Calculated properties

When F on C's site in 4H-SiC [P63mc] (4H polytype, hexagonal (h) C site, charge -1, F relaxed off the site, no free-carrier scattering, averaged over directions) is calculated with r2SCAN + T-matrix and Boltzmann transport (remark: this method missed its lab check on dopants that give free carriers; the defect's scattering is probably a little low; rough, as it's largely extrapolated to long waves), the κph (T = 300 K, n_def = 1 × 10²¹ cm⁻³) is 65.9 W m-1 K-1.